Simulation summary

Within the Bethe-Salpeter equation for an X-ray absorption spectrum (on r2SCAN's bands), K₃BrCl₂ (P3̄m1) is found to have a BSE-calculated cross-section σ at the first peak of the chlorine K-edge NEXAFS spectrum of 0.31 Mb.
Within the Bethe-Salpeter equation for an X-ray absorption spectrum (on r2SCAN's bands), TlNa₂Cl₃ (Pmc2₁) (remark: at one of Cl's 3 sites) is found to have a BSE-calculated cross-section σ at the first peak of the chlorine K-edge NEXAFS spectrum of 0.24 Mb.
Within the Bethe-Salpeter equation for an X-ray absorption spectrum (on r2SCAN's bands), Cs₂GeCl₆ (Fm3̄m) is found to have a BSE-calculated cross-section σ at the first peak of the chlorine K-edge NEXAFS spectrum of 0.15 Mb.